Relaxed structures from a DFT study of N at the coincidence interface of Mo(110) with two sheets of graphene

They can include metastable forms and reference structures, such as a clean host or a free molecule. Learned potentials proposed many of the starting structures, and made any amorphous part.

A slab (C88Mo96N), relaxed in r2SCAN+rVV10 with the first 60 atoms held:
185
Lattice="1.8149 10.2666 0 -9.9819 5.1333 0 0 0 30.06" pbc="T T F"
C -5.473 10.73 9.573
C -4.086 11.024 9.614
C -4.894 8.398 9.722
C -5.863 9.403 9.737
C -6.438 11.729 9.739
C -3.52 8.694 9.757
C -3.122 10.023 9.778
C -3.699 12.345 9.825
C -6.036 13.057 9.795
C -4.665 13.352 9.801
C -5.284 7.086 10
C -2.564 7.698 10.038
C -6.088 4.4 10.061
C -4.325 6.07 10.112
C -2.96 6.374 10.145
C -7.204 9.109 10.107
C -1.772 10.313 10.148
C -7.791 11.437 10.077
C -6.99 14.052 10.092
C -4.173 2.376 10.19
C -4.732 4.732 10.185
C -8.411 5.111 10.191
C -7.046 5.419 10.156
C -6.639 6.76 10.165
C 1.209 7.289 10.248
C -1.184 7.99 10.241
C -8.188 10.099 10.226
C -3.769 3.719 10.337
C -2.386 4.034 10.342
C 0.403 4.657 10.347
C -1.989 5.363 10.343
C -0.193 6.996 10.321
C -8.987 7.451 10.337
C -7.604 7.77 10.289
C -0.783 9.33 10.274
C -1.373 11.651 10.318
C -8.371 13.76 10.276
C -1.795 1.696 10.385
C 0.005 3.324 10.447
C -0.593 5.658 10.414
C -9.383 6.122 10.379
C 0.618 9.624 10.358
C -0.797 0.695 10.466
C -1.396 3.029 10.454
Mo -7.962 4.524 12.526
Mo -5.227 4.489 12.514
Mo -3.43 7.044 12.519
Mo -6.158 7.075 12.505
Mo -7.042 9.609 12.515
Mo -7.939 12.18 12.54
Mo -2.529 12.222 12.537
Mo -1.604 1.899 12.626
Mo -2.489 4.467 12.597
Mo 0.206 4.518 12.61
Mo -8.897 7.095 12.6
Mo -0.707 7.073 12.592
Mo -4.327 9.641 12.594
Mo -1.64 9.649 12.56
Mo 1.114 9.608 12.603
Mo -5.235 12.199 12.588
N -3.717 9.987 4.886
C -4.579 9.807 5.99
C -2.96 10.172 6.063
C -5.494 10.856 6.35
C -4.894 8.492 6.452
C -2.074 9.127 6.494
C -2.67 11.487 6.535
C -5.055 12.17 6.453
C -3.901 7.51 6.572
C -2.511 7.814 6.567
C -6.838 10.54 6.593
C -3.665 12.473 6.554
C -6.243 8.204 6.727
C -7.233 9.208 6.736
C -7.81 11.546 6.711
C -7.399 12.872 6.72
C -6.024 13.174 6.661
C -5.093 3.524 6.811
C -7.44 4.231 6.835
C 0.804 6.102 6.839
C -4.293 6.192 6.822
C -1.548 6.81 6.793
C -0.172 7.109 6.814
C 0.239 8.434 6.823
C -0.737 9.441 6.766
C -6.066 4.538 6.865
C -5.664 5.872 6.894
C -6.641 6.88 6.912
C -8.59 8.906 6.948
C -0.344 10.772 6.904
C -1.335 11.776 6.878
C -8.372 13.877 6.853
C -0.793 0.808 7.043
C -2.75 2.837 7.043
C -3.727 3.845 6.972
C 0.406 4.778 6.961
C -8.414 5.237 6.974
C -3.324 5.18 6.951
C -1.948 5.485 6.956
C -8.012 6.57 7.021
C -7.975 15.202 6.971
C -0.388 2.14 7.124
C -1.374 3.146 7.125
C -0.969 4.478 7.058
C -8.994 7.577 7.069
Mo -6.164 3.215 14.708
Mo -3.447 3.212 14.74
Mo -7.05 5.778 14.701
Mo -4.333 5.789 14.698
Mo -2.513 8.337 14.734
Mo 0.204 8.344 14.741
Mo -7.935 8.355 14.733
Mo -5.224 8.352 14.702
Mo -8.848 10.924 14.735
Mo -6.142 10.928 14.715
Mo -3.435 10.903 14.725
Mo -0.723 10.903 14.748
Mo -7.059 13.487 14.735
Mo -0.7 3.216 14.781
Mo -9.772 5.779 14.768
Mo -1.61 5.783 14.761
Mo -1.616 1.932 16.973
Mo -7.956 4.495 16.957
Mo -5.245 4.502 16.956
Mo -2.526 4.503 16.963
Mo 0.214 4.498 16.97
Mo -8.859 7.061 16.963
Mo -6.141 7.063 16.954
Mo -3.431 7.068 16.956
Mo -0.698 7.061 16.969
Mo -7.048 9.631 16.961
Mo -4.335 9.632 16.953
Mo -1.614 9.629 16.967
Mo 1.109 9.633 16.971
Mo -7.957 12.2 16.965
Mo -5.238 12.198 16.955
Mo -2.525 12.2 16.964
Mo -6.149 3.218 19.192
Mo -3.429 3.216 19.194
Mo -0.702 3.215 19.19
Mo -9.775 5.782 19.191
Mo -7.053 5.782 19.192
Mo -4.333 5.782 19.192
Mo -1.611 5.781 19.191
Mo -7.957 8.348 19.193
Mo -5.238 8.347 19.191
Mo -2.519 8.349 19.19
Mo 0.205 8.348 19.197
Mo -8.866 10.914 19.197
Mo -6.144 10.914 19.191
Mo -3.428 10.916 19.192
Mo -0.706 10.916 19.198
Mo -7.052 13.481 19.19
Mo -1.61 1.931 21.426
Mo -7.961 4.5 21.427
Mo -5.24 4.498 21.426
Mo -2.517 4.497 21.427
Mo 0.205 4.499 21.426
Mo -8.869 7.066 21.427
Mo -6.146 7.065 21.426
Mo -3.425 7.063 21.426
Mo -0.703 7.066 21.428
Mo -7.053 9.63 21.426
Mo -4.331 9.631 21.425
Mo -1.61 9.633 21.428
Mo 1.113 9.631 21.428
Mo -7.961 12.197 21.428
Mo -5.24 12.199 21.425
Mo -2.519 12.2 21.427
Mo -6.148 3.216 23.557
Mo -3.425 3.216 23.555
Mo -0.702 3.215 23.556
Mo -9.777 5.782 23.555
Mo -7.055 5.78 23.556
Mo -4.331 5.783 23.556
Mo -1.61 5.782 23.555
Mo -7.961 8.347 23.554
Mo -5.239 8.348 23.556
Mo -2.519 8.35 23.556
Mo 0.205 8.348 23.555
Mo -8.868 10.914 23.554
Mo -6.145 10.915 23.555
Mo -3.426 10.916 23.555
Mo -0.703 10.916 23.555
Mo -7.053 13.481 23.556

A slab (C88Mo96), relaxed in r2SCAN+rVV10 with the first 60 atoms held:
184
Lattice="1.8149 10.2666 0 -9.9819 5.1333 0 0 0 30.06" pbc="T T F"
C -5.473 10.73 9.573
C -4.086 11.024 9.614
C -4.894 8.398 9.722
C -5.863 9.403 9.737
C -6.438 11.729 9.739
C -3.52 8.694 9.757
C -3.122 10.023 9.778
C -3.699 12.345 9.825
C -6.036 13.057 9.795
C -4.665 13.352 9.801
C -5.284 7.086 10
C -2.564 7.698 10.038
C -6.088 4.4 10.061
C -4.325 6.07 10.112
C -2.96 6.374 10.145
C -7.204 9.109 10.107
C -1.772 10.313 10.148
C -7.791 11.437 10.077
C -6.99 14.052 10.092
C -4.173 2.376 10.19
C -4.732 4.732 10.185
C -8.411 5.111 10.191
C -7.046 5.419 10.156
C -6.639 6.76 10.165
C 1.209 7.289 10.248
C -1.184 7.99 10.241
C -8.188 10.099 10.226
C -3.769 3.719 10.337
C -2.386 4.034 10.342
C 0.403 4.657 10.347
C -1.989 5.363 10.343
C -0.193 6.996 10.321
C -8.987 7.451 10.337
C -7.604 7.77 10.289
C -0.783 9.33 10.274
C -1.373 11.651 10.318
C -8.371 13.76 10.276
C -1.795 1.696 10.385
C 0.005 3.324 10.447
C -0.593 5.658 10.414
C -9.383 6.122 10.379
C 0.618 9.624 10.358
C -0.797 0.695 10.466
C -1.396 3.029 10.454
Mo -7.962 4.524 12.526
Mo -5.227 4.489 12.514
Mo -3.43 7.044 12.519
Mo -6.158 7.075 12.505
Mo -7.042 9.609 12.515
Mo -7.939 12.18 12.54
Mo -2.529 12.222 12.537
Mo -1.604 1.899 12.626
Mo -2.489 4.467 12.597
Mo 0.206 4.518 12.61
Mo -8.897 7.095 12.6
Mo -0.707 7.073 12.592
Mo -4.327 9.641 12.594
Mo -1.64 9.649 12.56
Mo 1.114 9.608 12.603
Mo -5.235 12.199 12.588
C -4.423 9.694 6.502
C -5.404 10.702 6.483
C -5.001 12.033 6.53
C -4.826 8.367 6.598
C -2.072 8.997 6.636
C -3.049 10.003 6.557
C -6.778 10.394 6.563
C -2.648 11.331 6.642
C -7.756 11.401 6.62
C -3.628 12.338 6.628
C -7.354 12.731 6.627
C -5.98 13.037 6.61
C -7.395 4.096 6.74
C 0.856 5.962 6.744
C -0.124 6.968 6.748
C -3.847 7.363 6.697
C -2.474 7.668 6.691
C -6.198 8.063 6.693
C 0.278 8.297 6.728
C -7.178 9.069 6.688
C -0.701 9.303 6.726
C -8.33 13.736 6.731
C -5.044 3.395 6.774
C -6.022 4.401 6.791
C -8.371 5.1 6.843
C -5.621 5.73 6.827
C -4.248 6.038 6.82
C -6.598 6.738 6.816
C -1.497 6.663 6.791
C -0.301 10.63 6.827
C -1.281 11.635 6.814
C -7.93 15.062 6.839
C -0.743 0.666 6.917
C -2.696 2.695 6.933
C -3.675 3.701 6.898
C 0.456 4.636 6.864
C -3.272 5.032 6.905
C -1.898 5.338 6.905
C -7.969 6.429 6.892
C -8.947 7.436 6.942
C -8.545 8.764 6.851
C -0.34 1.995 6.988
C -1.321 3.002 7
C -0.917 4.332 6.959
Mo -6.163 3.215 14.708
Mo -3.447 3.212 14.74
Mo -7.05 5.778 14.701
Mo -4.333 5.79 14.697
Mo -2.513 8.337 14.733
Mo 0.204 8.345 14.741
Mo -7.935 8.356 14.732
Mo -5.223 8.353 14.702
Mo -8.848 10.925 14.735
Mo -6.142 10.929 14.714
Mo -3.435 10.903 14.724
Mo -0.723 10.904 14.747
Mo -7.059 13.488 14.734
Mo -0.7 3.216 14.78
Mo -9.771 5.78 14.768
Mo -1.61 5.783 14.761
Mo -1.616 1.933 16.973
Mo -7.955 4.495 16.957
Mo -5.245 4.503 16.956
Mo -2.526 4.504 16.963
Mo 0.214 4.499 16.97
Mo -8.858 7.062 16.963
Mo -6.141 7.064 16.954
Mo -3.43 7.069 16.956
Mo -0.698 7.062 16.97
Mo -7.047 9.632 16.961
Mo -4.334 9.633 16.953
Mo -1.614 9.629 16.967
Mo 1.109 9.634 16.971
Mo -7.957 12.201 16.965
Mo -5.238 12.198 16.955
Mo -2.524 12.201 16.964
Mo -6.148 3.219 19.192
Mo -3.428 3.217 19.194
Mo -0.701 3.216 19.191
Mo -9.775 5.783 19.192
Mo -7.053 5.783 19.192
Mo -4.332 5.783 19.192
Mo -1.61 5.783 19.191
Mo -7.957 8.349 19.193
Mo -5.237 8.348 19.191
Mo 0.206 8.349 19.197
Mo -2.519 8.35 19.19
Mo -8.865 10.915 19.197
Mo -6.143 10.915 19.191
Mo -3.427 10.917 19.192
Mo -0.705 10.917 19.198
Mo -7.052 13.482 19.19
Mo -1.609 1.933 21.427
Mo -7.961 4.502 21.427
Mo -5.24 4.5 21.426
Mo -2.517 4.499 21.427
Mo 0.206 4.5 21.426
Mo -8.868 7.068 21.427
Mo -6.145 7.066 21.426
Mo -3.424 7.065 21.426
Mo -0.702 7.067 21.428
Mo -7.052 9.631 21.426
Mo -4.331 9.633 21.425
Mo -1.61 9.634 21.428
Mo 1.114 9.632 21.428
Mo -7.96 12.199 21.428
Mo -5.24 12.201 21.426
Mo -2.518 12.202 21.427
Mo -6.147 3.217 23.557
Mo -3.424 3.218 23.555
Mo -0.701 3.217 23.556
Mo -9.776 5.784 23.555
Mo -7.054 5.782 23.556
Mo -4.33 5.785 23.556
Mo -1.609 5.783 23.555
Mo -7.96 8.349 23.554
Mo -5.238 8.349 23.556
Mo -2.518 8.351 23.556
Mo 0.206 8.35 23.555
Mo -8.868 10.915 23.554
Mo -6.144 10.916 23.555
Mo -3.425 10.917 23.555
Mo -0.702 10.918 23.555
Mo -7.052 13.482 23.556

A slab (C88Mo96N), relaxed in r2SCAN+rVV10 with the first 60 atoms held:
185
Lattice="1.8149 10.2666 0 -9.9819 5.1333 0 0 0 30.06" pbc="T T F"
C -5.473 10.73 9.573
C -4.086 11.024 9.614
C -4.894 8.398 9.722
C -5.863 9.403 9.737
C -6.438 11.729 9.739
C -3.52 8.694 9.757
C -3.122 10.023 9.778
C -3.699 12.345 9.825
C -6.036 13.057 9.795
C -4.665 13.352 9.801
C -5.284 7.086 10
C -2.564 7.698 10.038
C -6.088 4.4 10.061
C -4.325 6.07 10.112
C -2.96 6.374 10.145
C -7.204 9.109 10.107
C -1.772 10.313 10.148
C -7.791 11.437 10.077
C -6.99 14.052 10.092
C -4.173 2.376 10.19
C -4.732 4.732 10.185
C -8.411 5.111 10.191
C -7.046 5.419 10.156
C -6.639 6.76 10.165
C 1.209 7.289 10.248
C -1.184 7.99 10.241
C -8.188 10.099 10.226
C -3.769 3.719 10.337
C -2.386 4.034 10.342
C 0.403 4.657 10.347
C -1.989 5.363 10.343
C -0.193 6.996 10.321
C -8.987 7.451 10.337
C -7.604 7.77 10.289
C -0.783 9.33 10.274
C -1.373 11.651 10.318
C -8.371 13.76 10.276
C -1.795 1.696 10.385
C 0.005 3.324 10.447
C -0.593 5.658 10.414
C -9.383 6.122 10.379
C 0.618 9.624 10.358
C -0.797 0.695 10.466
C -1.396 3.029 10.454
Mo -7.962 4.524 12.526
Mo -5.227 4.489 12.514
Mo -3.43 7.044 12.519
Mo -6.158 7.075 12.505
Mo -7.042 9.609 12.515
Mo -7.939 12.18 12.54
Mo -2.529 12.222 12.537
Mo -1.604 1.899 12.626
Mo -2.489 4.467 12.597
Mo 0.206 4.518 12.61
Mo -8.897 7.095 12.6
Mo -0.707 7.073 12.592
Mo -4.327 9.641 12.594
Mo -1.64 9.649 12.56
Mo 1.114 9.608 12.603
Mo -5.235 12.199 12.588
N -2.608 9.578 4.891
C -3.223 10.169 6.037
C -2.133 9.043 6.131
C -4.596 9.81 6.345
C -4.968 8.487 6.497
C -5.555 10.814 6.486
C -2.781 11.464 6.48
C -3.973 7.475 6.61
C -2.606 7.76 6.562
C -0.798 9.413 6.552
C -6.923 10.508 6.639
C -5.142 12.149 6.558
C -3.759 12.45 6.637
C -6.333 8.181 6.707
C 0.154 8.411 6.726
C -7.318 9.18 6.749
C -0.429 10.735 6.683
C -7.895 11.515 6.727
C -1.424 11.748 6.681
C -7.485 12.841 6.725
C -6.109 13.147 6.695
C -5.179 3.503 6.85
C -7.525 4.211 6.834
C 0.713 6.078 6.849
C -1.64 6.782 6.829
C -0.257 7.079 6.793
C 1.525 8.716 6.792
C -0.881 0.776 6.89
C -2.841 2.796 6.939
C -6.154 4.517 6.886
C -8.501 5.215 6.916
C -5.752 5.849 6.893
C -4.376 6.162 6.855
C -6.73 6.855 6.87
C -8.687 8.877 6.939
C -8.062 15.177 6.873
C -0.481 2.105 7.018
C -3.813 3.811 6.964
C 0.315 4.747 6.975
C -3.409 5.149 6.984
C -2.038 5.456 7.003
C -8.1 6.545 6.959
C -9.087 7.547 7.008
C -1.465 3.109 7.05
C -1.06 4.443 7.064
Mo -6.164 3.215 14.708
Mo -3.447 3.212 14.74
Mo -7.05 5.778 14.701
Mo -4.333 5.789 14.698
Mo -2.513 8.337 14.733
Mo 0.204 8.344 14.741
Mo -7.935 8.355 14.732
Mo -5.224 8.352 14.702
Mo -8.848 10.924 14.735
Mo -6.142 10.928 14.715
Mo -3.435 10.903 14.725
Mo -0.723 10.903 14.748
Mo -7.059 13.487 14.735
Mo -0.7 3.216 14.781
Mo -9.772 5.779 14.768
Mo -1.61 5.783 14.761
Mo -1.616 1.932 16.973
Mo -7.956 4.495 16.957
Mo -5.245 4.502 16.956
Mo -2.526 4.503 16.963
Mo 0.214 4.498 16.97
Mo -8.859 7.061 16.963
Mo -6.141 7.063 16.954
Mo -3.431 7.068 16.956
Mo -0.698 7.061 16.969
Mo -7.048 9.631 16.961
Mo -4.335 9.632 16.953
Mo -1.614 9.628 16.967
Mo 1.109 9.633 16.971
Mo -7.958 12.2 16.965
Mo -5.238 12.198 16.955
Mo -2.525 12.2 16.964
Mo -6.149 3.218 19.192
Mo -3.429 3.216 19.194
Mo -0.702 3.215 19.19
Mo -9.775 5.782 19.192
Mo -7.053 5.782 19.192
Mo -4.333 5.782 19.192
Mo -1.611 5.781 19.191
Mo -7.957 8.348 19.193
Mo -5.238 8.347 19.191
Mo -2.519 8.349 19.19
Mo 0.205 8.348 19.197
Mo -8.866 10.914 19.197
Mo -6.144 10.914 19.191
Mo -3.428 10.916 19.192
Mo -0.706 10.916 19.198
Mo -7.052 13.481 19.19
Mo -1.61 1.931 21.426
Mo -7.961 4.5 21.427
Mo -5.24 4.498 21.426
Mo -2.517 4.497 21.427
Mo 0.205 4.499 21.426
Mo -8.869 7.066 21.427
Mo -6.146 7.065 21.426
Mo -3.425 7.063 21.426
Mo -0.703 7.066 21.428
Mo -7.053 9.63 21.426
Mo -4.331 9.631 21.425
Mo -1.61 9.633 21.428
Mo 1.113 9.631 21.428
Mo -7.961 12.197 21.428
Mo -5.24 12.199 21.425
Mo -2.519 12.2 21.427
Mo -6.148 3.216 23.557
Mo -3.425 3.216 23.555
Mo -0.702 3.215 23.556
Mo -9.777 5.782 23.555
Mo -7.055 5.78 23.556
Mo -4.331 5.783 23.556
Mo -1.61 5.782 23.555
Mo -7.961 8.347 23.554
Mo -5.238 8.348 23.556
Mo -2.519 8.35 23.556
Mo 0.205 8.348 23.555
Mo -8.868 10.914 23.554
Mo -6.145 10.915 23.555
Mo -3.426 10.916 23.556
Mo -0.703 10.916 23.555
Mo -7.053 13.481 23.556

A slab (C88Mo96), relaxed in r2SCAN+rVV10 with the first 60 atoms held:
184
Lattice="1.8149 10.2666 0 -9.9819 5.1333 0 0 0 30.06" pbc="T T F"
C -5.473 10.73 9.573
C -4.086 11.024 9.614
C -4.894 8.398 9.722
C -5.863 9.403 9.737
C -6.438 11.729 9.739
C -3.52 8.694 9.757
C -3.122 10.023 9.778
C -3.699 12.345 9.825
C -6.036 13.057 9.795
C -4.665 13.352 9.801
C -5.284 7.086 10
C -2.564 7.698 10.038
C -6.088 4.4 10.061
C -4.325 6.07 10.112
C -2.96 6.374 10.145
C -7.204 9.109 10.107
C -1.772 10.313 10.148
C -7.791 11.437 10.077
C -6.99 14.052 10.092
C -4.173 2.376 10.19
C -4.732 4.732 10.185
C -8.411 5.111 10.191
C -7.046 5.419 10.156
C -6.639 6.76 10.165
C 1.209 7.289 10.248
C -1.184 7.99 10.241
C -8.188 10.099 10.226
C -3.769 3.719 10.337
C -2.386 4.034 10.342
C 0.403 4.657 10.347
C -1.989 5.363 10.343
C -0.193 6.996 10.321
C -8.987 7.451 10.337
C -7.604 7.77 10.289
C -0.783 9.33 10.274
C -1.373 11.651 10.318
C -8.371 13.76 10.276
C -1.795 1.696 10.385
C 0.005 3.324 10.447
C -0.593 5.658 10.414
C -9.383 6.122 10.379
C 0.618 9.624 10.358
C -0.797 0.695 10.466
C -1.396 3.029 10.454
Mo -7.962 4.524 12.526
Mo -5.227 4.489 12.514
Mo -3.43 7.044 12.519
Mo -6.158 7.075 12.505
Mo -7.042 9.609 12.515
Mo -7.939 12.18 12.54
Mo -2.529 12.222 12.537
Mo -1.604 1.899 12.626
Mo -2.489 4.467 12.597
Mo 0.206 4.518 12.61
Mo -8.897 7.095 12.6
Mo -0.707 7.073 12.592
Mo -4.327 9.641 12.594
Mo -1.64 9.649 12.56
Mo 1.114 9.608 12.603
Mo -5.235 12.199 12.588
C -4.397 9.939 6.479
C -3.022 10.247 6.545
C -6.753 10.638 6.542
C -5.378 10.946 6.474
C -4.974 12.276 6.55
C -4.8 8.61 6.563
C -2.045 9.24 6.614
C -7.73 11.645 6.607
C -7.328 12.975 6.64
C -5.954 13.281 6.64
C 0.881 6.205 6.718
C -0.097 7.211 6.722
C -3.821 7.605 6.659
C -2.447 7.911 6.653
C -6.172 8.306 6.665
C 0.304 8.541 6.722
C -7.153 9.312 6.66
C -0.674 9.547 6.722
C -2.622 11.574 6.656
C -3.602 12.58 6.654
C -8.304 13.979 6.748
C -3.071 1.611 6.833
C -5.018 3.637 6.803
C -7.368 4.338 6.78
C -5.996 4.645 6.82
C 0.481 4.88 6.839
C -5.594 5.975 6.829
C -4.221 6.282 6.8
C -1.47 6.906 6.755
C -6.571 6.982 6.81
C -8.52 9.008 6.831
C -0.275 10.873 6.843
C -0.717 0.91 6.942
C -2.67 2.938 6.95
C -3.648 3.945 6.911
C -0.891 4.576 6.943
C -9.719 5.038 6.87
C -8.345 5.343 6.878
C -3.245 5.276 6.893
C -1.871 5.581 6.879
C -7.942 6.674 6.905
C -8.921 7.681 6.945
C -0.313 2.24 7.003
C -1.295 3.246 7.006
Mo -6.163 3.215 14.708
Mo -3.447 3.212 14.74
Mo -7.05 5.778 14.701
Mo -4.333 5.789 14.698
Mo -2.513 8.337 14.733
Mo 0.204 8.344 14.741
Mo -7.935 8.356 14.732
Mo -5.223 8.353 14.702
Mo -8.848 10.924 14.735
Mo -6.142 10.929 14.714
Mo -3.435 10.903 14.724
Mo -0.723 10.904 14.747
Mo -7.059 13.488 14.734
Mo -0.7 3.216 14.78
Mo -9.772 5.78 14.768
Mo -1.61 5.783 14.761
Mo -1.616 1.932 16.973
Mo -7.955 4.495 16.957
Mo -5.245 4.502 16.955
Mo -2.526 4.504 16.963
Mo 0.214 4.498 16.97
Mo -8.858 7.061 16.963
Mo -6.141 7.063 16.954
Mo -3.43 7.069 16.955
Mo -0.698 7.061 16.969
Mo -7.047 9.631 16.96
Mo -4.335 9.632 16.953
Mo -1.614 9.629 16.967
Mo 1.109 9.634 16.971
Mo -7.957 12.201 16.964
Mo -5.238 12.198 16.955
Mo -2.525 12.2 16.964
Mo -6.148 3.218 19.192
Mo -3.429 3.216 19.193
Mo -0.701 3.215 19.19
Mo -9.775 5.782 19.191
Mo -7.053 5.783 19.192
Mo -4.333 5.782 19.191
Mo -1.61 5.782 19.19
Mo -7.957 8.348 19.193
Mo -5.238 8.347 19.191
Mo -2.519 8.349 19.189
Mo 0.205 8.348 19.197
Mo -8.865 10.914 19.197
Mo -6.144 10.915 19.19
Mo -3.428 10.916 19.191
Mo -0.706 10.916 19.198
Mo -7.052 13.481 19.19
Mo -1.609 1.932 21.426
Mo -7.961 4.501 21.426
Mo -5.24 4.499 21.426
Mo -2.517 4.498 21.427
Mo 0.206 4.5 21.426
Mo -8.869 7.067 21.427
Mo -6.145 7.065 21.425
Mo -3.425 7.064 21.426
Mo -0.702 7.066 21.428
Mo -7.052 9.63 21.426
Mo -4.331 9.632 21.425
Mo -1.61 9.633 21.427
Mo 1.114 9.631 21.428
Mo -7.961 12.198 21.427
Mo -5.24 12.2 21.425
Mo -2.518 12.201 21.426
Mo -6.147 3.216 23.556
Mo -3.424 3.217 23.554
Mo -0.702 3.216 23.555
Mo -9.777 5.783 23.555
Mo -7.055 5.781 23.556
Mo -4.33 5.784 23.555
Mo -1.609 5.782 23.555
Mo -7.961 8.348 23.554
Mo -5.238 8.348 23.556
Mo 0.206 8.349 23.555
Mo -2.518 8.35 23.556
Mo -8.868 10.914 23.554
Mo -6.145 10.915 23.555
Mo -3.426 10.916 23.555
Mo -0.703 10.917 23.554
Mo -7.052 13.481 23.556

A slab (C88Mo96N), relaxed in r2SCAN+rVV10 with the first 60 atoms held:
185
Lattice="1.8149 10.2666 0 -9.9819 5.1333 0 0 0 30.06" pbc="T T F"
C -5.473 10.73 9.573
C -4.086 11.024 9.614
C -4.894 8.398 9.722
C -5.863 9.403 9.737
C -6.438 11.729 9.739
C -3.52 8.694 9.757
C -3.122 10.023 9.778
C -3.699 12.345 9.825
C -6.036 13.057 9.795
C -4.665 13.352 9.801
C -5.284 7.086 10
C -2.564 7.698 10.038
C -6.088 4.4 10.061
C -4.325 6.07 10.112
C -2.96 6.374 10.145
C -7.204 9.109 10.107
C -1.772 10.313 10.148
C -7.791 11.437 10.077
C -6.99 14.052 10.092
C -4.173 2.376 10.19
C -4.732 4.732 10.185
C -8.411 5.111 10.191
C -7.046 5.419 10.156
C -6.639 6.76 10.165
C 1.209 7.289 10.248
C -1.184 7.99 10.241
C -8.188 10.099 10.226
C -3.769 3.719 10.337
C -2.386 4.034 10.342
C 0.403 4.657 10.347
C -1.989 5.363 10.343
C -0.193 6.996 10.321
C -8.987 7.451 10.337
C -7.604 7.77 10.289
C -0.783 9.33 10.274
C -1.373 11.651 10.318
C -8.371 13.76 10.276
C -1.795 1.696 10.385
C 0.005 3.324 10.447
C -0.593 5.658 10.414
C -9.383 6.122 10.379
C 0.618 9.624 10.358
C -0.797 0.695 10.466
C -1.396 3.029 10.454
Mo -7.962 4.524 12.526
Mo -5.227 4.489 12.514
Mo -3.43 7.044 12.519
Mo -6.158 7.075 12.505
Mo -7.042 9.609 12.515
Mo -7.939 12.18 12.54
Mo -2.529 12.222 12.537
Mo -1.604 1.899 12.626
Mo -2.489 4.467 12.597
Mo 0.206 4.518 12.61
Mo -8.897 7.095 12.6
Mo -0.707 7.073 12.592
Mo -4.327 9.641 12.594
Mo -1.64 9.649 12.56
Mo 1.114 9.608 12.603
Mo -5.235 12.199 12.588
N -4.883 10.295 4.869
C -5.441 10.875 6.044
C -4.323 9.739 6.057
C -2.977 10.109 6.448
C -6.786 10.511 6.448
C -4.79 8.457 6.494
C -4.973 12.165 6.462
C -6.158 8.174 6.605
C -7.155 9.187 6.585
C -2.608 11.435 6.569
C -3.604 12.449 6.575
C -3.821 7.477 6.744
C -2.028 9.109 6.678
C -7.736 11.512 6.666
C -7.325 12.844 6.718
C -5.943 13.146 6.696
C -5.02 3.496 6.827
C 0.88 6.073 6.832
C -6.559 6.859 6.846
C -2.439 7.778 6.753
C -8.513 8.88 6.84
C -0.662 9.415 6.829
C -1.251 11.742 6.831
C -7.36 4.204 6.867
C -5.991 4.51 6.891
C 0.484 4.745 6.909
C -5.589 5.845 6.913
C -4.22 6.153 6.915
C -1.472 6.778 6.896
C -0.094 7.081 6.873
C 0.312 8.406 6.866
C -0.267 10.743 6.899
C -8.292 13.843 6.867
C -0.706 0.78 7.012
C -2.668 2.803 6.981
C -3.649 3.808 6.965
C -0.891 4.441 7.029
C -3.246 5.14 7.004
C -8.334 5.215 6.966
C -1.871 5.446 7.003
C -7.932 6.547 6.955
C -8.912 7.552 6.978
C -7.893 15.176 6.968
C -0.304 2.11 7.052
C -1.294 3.111 7.059
Mo -6.164 3.215 14.708
Mo -3.447 3.212 14.74
Mo -7.05 5.778 14.701
Mo -4.333 5.789 14.698
Mo -2.513 8.337 14.734
Mo 0.204 8.344 14.741
Mo -7.935 8.355 14.733
Mo -5.224 8.352 14.702
Mo -8.848 10.924 14.735
Mo -6.142 10.928 14.715
Mo -3.435 10.903 14.725
Mo -0.723 10.903 14.748
Mo -7.059 13.487 14.735
Mo -0.7 3.216 14.781
Mo -9.772 5.779 14.768
Mo -1.61 5.783 14.761
Mo -1.616 1.932 16.973
Mo -7.956 4.495 16.957
Mo -5.245 4.502 16.956
Mo -2.526 4.503 16.963
Mo 0.214 4.498 16.97
Mo -8.859 7.061 16.963
Mo -6.141 7.063 16.954
Mo -3.431 7.068 16.956
Mo -0.698 7.061 16.969
Mo -7.048 9.631 16.961
Mo -4.335 9.632 16.953
Mo -1.614 9.628 16.967
Mo 1.109 9.633 16.971
Mo -7.957 12.2 16.965
Mo -5.238 12.198 16.955
Mo -2.525 12.2 16.964
Mo -6.149 3.218 19.192
Mo -3.429 3.216 19.194
Mo -0.702 3.215 19.19
Mo -9.775 5.781 19.191
Mo -7.053 5.782 19.192
Mo -4.333 5.782 19.192
Mo -1.611 5.781 19.19
Mo -7.957 8.348 19.193
Mo -5.238 8.347 19.191
Mo -2.519 8.349 19.19
Mo 0.205 8.348 19.197
Mo -8.866 10.914 19.197
Mo -6.144 10.914 19.191
Mo -3.428 10.916 19.191
Mo -0.706 10.916 19.198
Mo -7.053 13.481 19.19
Mo -1.61 1.931 21.426
Mo -7.961 4.5 21.427
Mo -5.24 4.498 21.426
Mo -2.518 4.497 21.427
Mo 0.205 4.499 21.426
Mo -8.869 7.066 21.427
Mo -6.146 7.065 21.426
Mo -3.425 7.063 21.426
Mo -0.703 7.066 21.428
Mo -7.053 9.63 21.426
Mo -4.331 9.631 21.425
Mo -1.61 9.633 21.428
Mo 1.113 9.631 21.428
Mo -7.961 12.197 21.428
Mo -5.24 12.199 21.425
Mo -2.519 12.2 21.427
Mo -6.148 3.216 23.557
Mo -3.425 3.216 23.555
Mo -0.702 3.215 23.556
Mo -9.777 5.782 23.555
Mo -7.055 5.78 23.556
Mo -4.331 5.783 23.556
Mo -1.61 5.782 23.555
Mo -7.961 8.347 23.554
Mo -5.239 8.348 23.556
Mo -2.519 8.35 23.556
Mo 0.205 8.348 23.555
Mo -8.869 10.914 23.554
Mo -6.145 10.914 23.555
Mo -3.426 10.916 23.555
Mo -0.703 10.916 23.555
Mo -7.053 13.481 23.556
